Simulation summary

When BaCoSO in Cmcm is calculated with GGA-PBE, the d_max from Ba to its first coordination shell is 3.306 Å. We ran GGA-PBEsol on BaO6BrCl in Cc (+2.4% biaxial strain in the (010) plane) and found that its d_max from Ba to its first coordination shell is 3.023 Å and its out-of-plane strain ε⊥ for the (010) orientation is -3.321 %. We ran GGA-PBEsol on BaPbTi2O6 in Pmm2 (+1.5% biaxial strain in the (001) plane) and found that its d_max from Ba to its first coordination shell is 2.926 Å and its out-of-plane strain ε⊥ for the (001) orientation is -2.174 %. When Ba3Ti2SnO9 in Cmmm (+2.4% [100] uniaxial strain) is calculated with r²SCAN, the d_max from Ba to its first coordination shell is 2.923 Å and the mean transverse normal strain is -0.517 %. When ordered Ba0.8Ca0.2ZrO3 in Cmmm is calculated with GGA-PBE, the d_max from Ba to its first coordination shell is 3.099 Å. When Ba2SmCu3O7 in Pmmm (-1.2% biaxial strain in the (001) plane) is calculated with GGA-PBEsol, the d_max from Ba to its first coordination shell is 2.976 Å and the out-of-plane strain ε⊥ for the (001) orientation is 1.042 %. We ran GGA-PBE on Ba2LaNbO6 in C2/m (+1.5% uniaxial strain along [001]) and found that its d_max from Ba to its first coordination shell is 2.874 Å and its mean transverse normal strain is -0.494 %. We ran r²SCAN on Ba2SrTi3O9 in Cmmm (+1.2% [100] uniaxial strain) and found that its d_max from Ba to its first coordination shell is 2.851 Å and its mean transverse normal strain is -0.264 %. We ran GGA-PBE on BaSrZrTiO6 in Pmm2 (-1.5% uniaxial strain along [001]) and found that its d_max from Ba to its first coordination shell is 2.996 Å and its mean transverse normal strain is 0.317 %. We ran GGA-PBE on ordered Ba0.5Sr0.5TiO3 in Amm2 (+1.5% (001) biaxial strain) and found that its d_max from Ba to its first coordination shell is 2.950 Å and its out-of-plane strain ε⊥ for the (001) orientation is -0.736 %. We ran GGA-PBE on Ba3ZrTi2O9 in Amm2 (+2% (100) biaxial strain) and found that its d_max from Ba to its first coordination shell is 3.304 Å and its out-of-plane strain ε⊥ for the (100) orientation is -1.313 %. When ordered Ba2MgInSi1.5Ge0.5 in Fmm2 (-1% [001] uniaxial strain) is calculated with GGA-PBEsol, the d_max from Ba to its first coordination shell is 3.660 Å and the mean transverse normal strain is 0.245 %.